First-principles data

## fluorosilicate glass (SiOF) with 7% F (modelled as Si36F8O68), reaction Si-F + NH3 → Si-NH2 + HF of one molecule with one Si-F bond, at one 1.58 Å bond picked for a low transition state, with the attacked Si bonded to F at 1.58, O at 1.60, O at 1.61 and O at 1.62 Å, and the leaving F to Si at 1.58 Å, the 1st of 2 such, with the molecule beside it, before it reacts
r2SCAN+rVV10 results
remark: the glass is a bond-switching model
distance from the attacked Si to the leaving F: 1.64 Å
distance from the attacked Si to the molecule's N: 1.96 Å
distance from the molecule's N to the transferred H: 1.02 Å
distance from the leaving F to the transferred H: 2.46 Å